[r2SCAN+rVV10] EuZnCl4 (space group I41/a): magnitude of the Zn quadrupole coupling constant = 7.34 MHz, highest nuclear quadrupole resonance frequency of zinc = 2.20 MHz, electric field gradient Vzz at Cl = 10.7 ×10²¹ V/m², ηQ(Cl) = 0.51, magnitude of the Cl quadrupole coupling constant = 21.2 MHz, highest nuclear quadrupole resonance frequency of chlorine = 11.0 MHz
[r2SCAN+rVV10] Y4AuTe2Se (space group P2/m, monoclinic): ħω_p = 2.66 eV, root-mean-square Fermi velocity = 3.59 ×10⁵ m/s, ρλ = 27.7 ×10⁻¹⁶ Ω m², minimum plasma frequency = 2.21 eV, largest intraband plasma frequency = 2.89 eV, ρλ along the most favorable axis = 22.6 ×10⁻¹⁶ Ω m²